Calculated properties

Compound	Symmetry	System	Theory	Remark	Result
amorphous Al₂O₃ surface at a coverage of 7.2 F atoms per nm²	-	C atom (bonded to 2 O and C) of intact adsorbed acetic acid, coverage 0.90 × 10¹⁴ cm⁻²	r2SCAN ΔSCF on r2SCAN+rVV10 geometries	not checked against measurements; one small patch, and a learned potential made the glass; the surface is metastable, as it has a lower form	initial-state part of the C 1s shift (relative to C bonded to 2 O and C in gaseous AcOH) 2.79 eV
HCl_ads → Cl_ads + H_ads on Mo₃Si(110), Si-terminated	-	-	rev-vdW-DF2	this method missed its lab check; the saddle is mainly another motion than the bond's breaking	activation barrier from the adsorbed reactant 0.06 eV; energy of the transition state relative to the gas-phase reactant -0.23 eV
zincblende SiGe	F4̄3m	Co in an interstitial position (Coᵢ), atomically ordered alloy, global-minimum geometry for each charge state q	DD-r2SCAN	the spin is unsure; not checked against measurements	transition level above valence band (+1/0) 0.92 eV; pressure coefficient of the transition level's height above the valence band (+1/0) -2 meV/GPa; pressure coefficient of the transition level's depth below the conduction band (+1/0) -15 meV/GPa
bare Re(0001)	-	etch step Cl2(g) → 2 Cl (each on 3 Re) (Cl2 breaking its Cl-Cl bond), 1.05 nm² cell	rev-vdW-DF2//r2SCAN+rVV10	not checked against measurements	reaction energy (from the separated reactants to the product) -4.97 eV
2H-AlN	-	Al-on-N antisite defect (AlN), charge +3, spin 1/2, about C1 symmetry, nucleus: Al with 3 N at 1.83 to 1.87 Å and 1 Al at 2.54 Å, 2.54 Å from the atom with the most spin	PBEsol on HSE06 geometries	this charge is never the stable one; the isotropic part lacks core polarization	isotropic ²⁷Al hyperfine coupling a 94.8 MHz; axial ²⁷Al hyperfine coupling b (A∥ = a + 2b) 10.6 MHz
combined attack of HF and H₃O⁺ on a Si(OH)₃-NHCH₃ cluster representing SiCN with Si–N bond rupture in aqueous medium	-	3 more waters included explicitly, 1 mol dm⁻³ etchant with its components already associated, proceeds associatively	ωB97M-V/SMD//B3LYP-D4	this method missed its lab check; ωB97M-V's Si-N barriers are far below those from measured etch rates	Gibbs energy barrier at 25 °C (largest rise from the reactants or any minimum reached first) 36.2 kJ/mol; log10 of the Eyring rate per bond in s⁻¹ (25 °C, 1 mol/L of preassociated etchant) 6.4
amorphous InGaZnO₄	-	O atom (bonded to 2 In and 2 Zn; 3.12 Å from the defect) at interstitial H (charge +1; as a hydroxyl; nearest metals Zn at 2.3 Å, Ga at 2.5 Å, Zn at 2.6 Å, Ga at 2.7 Å and Zn at 3.4 Å)	r2SCAN	such values missed their lab check; a learned potential made the glass	quadrupole coupling C_Q of ¹⁷O 1.55 MHz; field-gradient asymmetry η 0.35
diamond cubic Si	Fd3̄m	substitutional Re dopant (ReSi), charge 0, spin 1/2, about D2d symmetry, nucleus: Si with 4 Si at 2.35 to 2.36 Å, 4.51 Å from the atom with the most spin, mean of 8 alike	HSE06	a mean over unlike nuclei or directions; the isotropic part lacks core polarization	principal ²⁹Si hyperfine value (smallest in size) 0.62 MHz; principal ²⁹Si hyperfine value (middle in size) 1.21 MHz; principal ²⁹Si hyperfine value (largest in size) 1.27 MHz
hexagonal SiC	P6₃mc	Na_i at the 90° C-core Shockley partial in the basal plane, 4H polytype, Burgers vector 1/3⟨1-100⟩, line along ⟨11-20⟩, glide plane (0001), core structure: glide set, with the double-period reconstruction, one defect per 12.3 Å of line	r2SCAN	this method missed its lab check in Si	binding energy to the dislocation (positive if they attract, Fermi level 0.48 eV above the valence band) 2.03 eV; binding energy to the dislocation (positive if they attract, Fermi level 2.4 eV above the valence band) 4.07 eV
reaction [Zn(C₂O₄)(H₂O)₄] + C₂O₄²⁻ ⇌ [Zn(C₂O₄)₂(H₂O)]²⁻ + 3 H₂O in aqueous solution	-	ligand, in any protonation state: oxalate	r2SCAN-D4/SMD//B3LYP-D4 with 12 explicit outer waters	the same calculation in ωB97M-V/SMD missed its lab check; the method's mean absolute error on like measurements is 1.9 log units	log10 of the binding constant at 25 °C 3.5
Si₃N₄(0001) (β phase, NH₂: 6.0 nm⁻², NH: 6.0 nm⁻²)	-	Zr atom (in Cl2H2NZr; bonded to N and 2 Cl, and to 4 N of the surface) of the adsorbed product of the step N-ZrCl3* + NH3 → N-ZrCl2(NH2)* + HCl (earlier: ZrCl4 binds at N-H and loses Cl as HCl), coverage 0.67 × 10¹⁴ cm⁻²	r2SCAN ΔSCF on r2SCAN+rVV10 geometries	not checked against measurements; the product may have lower forms; less sure for a transition metal in a compound	core-level Zr 3d5/2 binding-energy shift (relative to Zr bonded to 4 Cl in gaseous ZrCl4) -4.38 eV; initial-state part of the Zr 3d5/2 shift (relative to Zr bonded to 4 Cl in gaseous ZrCl4) -3.05 eV; final-state (screening) part of the Zr 3d5/2 shift (relative to Zr bonded to 4 Cl in gaseous ZrCl4) -1.33 eV
gas-phase dissociative electron attachment e⁻ + WCp2 → WCp⁻ + Cp	-	-	r2SCAN-D4//ωB97X-D3(BJ)	not checked against measurements; a ground state's spin is unsure	thermochemical threshold energy at 0 K 4.91 eV
AlCl3 adsorbed on Ge(100)-(2×1), with one OH and one H on each dimer, and every OH on the same side of the row	-	coverage 0.78 per nm², intact	ωB97M-V//r2SCAN+rVV10	not checked against measurements	adsorption energy (against half a free Al2Cl6 molecule) -1.74 eV
RhAl	Pm-3m	free-standing 1.47 nm thick (110) film, 7 atomic layers, 300 K, current along [1-10]	r2SCAN	not checked against measurements	ballistic conductance per width (Fermi level shifted by -0.2 eV) 7.27 G₀/nm; ballistic conductance per width (Fermi level shifted by -0.1 eV) 6.95 G₀/nm; ballistic conductance per width (Fermi level shifted by +0.1 eV) 6.86 G₀/nm; ballistic conductance per width (Fermi level shifted by +0.2 eV) 7.80 G₀/nm
amorphous In₂O₃	-	In atom (bonded to 5 O; 2.51 Å from the defect) at interstitial H (charge +1; as a hydroxyl; nearest metals In at 2.5 Å, In at 2.5 Å, In at 2.7 Å, In at 2.8 Å and In at 2.9 Å)	r2SCAN	not checked against measurements; a learned potential made the glass; without the cell's charged background, about 0.2 eV higher per unit of positive charge; with the core hole its sign may differ	initial-state In 1s binding-energy shift (relative to its element's mean in the defect-free film) -0.07 eV; initial-state In 1s binding-energy shift (relative to the same atom without the defect) 0.17 eV
clean Cu(111)	-	tetrakis(ethylmethylamido)hafnium adsorbed on a full inhibitor layer of acetic acid (bound by AcOH → C2H3O2* + ½ H2; 6.7 per nm²), less one molecule per cell,, in-plane cell area 1.48 nm²	r2SCAN+rVV10	not checked against measurements	molecular adsorption energy (negative if bound) -0.79 eV
monoclinic HfZrO₄	P2₁	P substituting for Zr (PZr), ordered alloy	r2SCAN	-	distance from the P atom to its nearest neighbour, O (charge +1) 1.56 Å; displacement of the P atom from the lattice site (charge +1) 0.27 Å; distance from the P atom to its nearest neighbour, O (charge -1) 1.66 Å; displacement of the P atom from the lattice site (charge -1) 0.58 Å
adsorbed copper cluster of 5 atoms on clean distorted cubic TaN(100)	-	lowest-energy structure found, unreacted with the surface	r2SCAN+rVV10	this method missed its lab check; the slab's magnetism may be an artefact; a soft, vacancy-free slab, unlike the real crystal; the flat form isn't level	binding energy per atom against isolated adatoms (positive if bound) 0.77 eV; energy to detach one atom as an isolated adatom 0.89 eV; energy per atom relative to the bulk metal 0.98 eV; binding energy per atom against free atoms (positive if bound) 3.16 eV; energy to split into adsorbed clusters of 3 and 2 atoms 0.97 eV
cubic SrTiO₃	Pm3̄m	Ru substituting for Ti (RuTi), using elemental reference phases for the atomic chemical potentials	HSE06	not converged with the cell's size; a hybrid suits this metal reservoir poorly; not checked against measurements	formation energy with Fermi level at valence band top (charge +4) 3.68 eV
H-covered diamond(111)	-	reaction H* + H* → H2(g) (recombinative desorption) at two neighbouring top atoms (C-H and C-H), A_cell = 0.88 nm²	r2SCAN+rVV10	its k-points omit Γ, so the gap may be too wide	computed gap of the thin slab with its surface states (before the step) 3.38 eV; computed gap of the thin slab with its surface states (at the transition state) 2.27 eV; computed gap of the thin slab with its surface states (after the step, with any gaseous product gone) 2.10 eV
a single W adatom on Rh(111)	-	-	r2SCAN+rVV10	this method missed its lab check on metal adatoms; the slab's magnetism may be an artefact	adsorption energy from the free atom (negative if bound) -6.371 eV
monoclinic (P21/c) Hf0.5Zr0.5O2 with Ga on 12.5% of the cation sites and compensating vacancies on 3.12% of the O sites	-	clamped to the polar phase's (111) plane at 0% biaxial strain, in its own lowest orientation, one quasi-random Hf14Zr14Ga4O62 cell	r2SCAN+rVV10	the monoclinic phase is strongly distorted	effective coordination number of Ga 5.0; mean bond length of Ga 1.959 Å; effective coordination number of Hf 6.2; mean bond length of Hf 2.114 Å; effective coordination number of Zr 6.0; mean bond length of Zr 2.119 Å
CH₃I adsorbate on Mo(110)	-	-	rev-vdW-DF2	-	zero-point energy change on adsorption -0.01 eV; net Bader charge on the adsorbate -0.09 e; work function change on adsorption (one adsorbate per 1.12 nm²) -0.69 eV; highest harmonic wavenumber of the adsorbate 3104 cm-1
aqueous cleavage of the Si-Si bond of SiH(NH2)2-SiH3 (a cluster model of silicon-rich nitride) by HF2⁻	-	3 additional explicit water molecules, 1 M etchant, associative mechanism	ωB97M-V/SMD//B3LYP-D4	this method missed its lab check; in ωB97M-V/SMD it lies below a neighboring minimum, so is no barrier from that side	Gibbs energy of the first transition state relative to the separated reactants (Si-F forms, 25 °C) 31.5 kJ/mol